DFT results

We ran ωB97M(2)//PBE0-D3(BJ) on the gas-phase reaction Se(tBu)Cl → SeCl + tBu and found that its enthalpy of bond dissociation at 298 K is 260.7 kJ/mol.